First-principles data

- zinc blende InAs, In-site Y, with the pure elements as reservoirs: r2SCAN+rVV10 with HSE06 band edges (remark: not checked against measurements) formation energy with Fermi level in mid gap -1.25 eV, most stable charge with Fermi level in mid gap 0.00 e
- 4H-SiC, N at an interstitial site, with the pure elements as reservoirs: HSE06 (remark: a lower state may be missing; not checked against measurements) formation energy with Fermi level in mid gap 4.06 eV, most stable charge with Fermi level in mid gap 0.00 e, formation energy with Fermi level at valence band top (charge +2) 3.03 eV, formation energy with Fermi level at valence band top (charge +1) 3.14 eV, formation energy with Fermi level at valence band top (charge 0) 4.06 eV, formation energy with Fermi level at valence band top (charge -1) 6.11 eV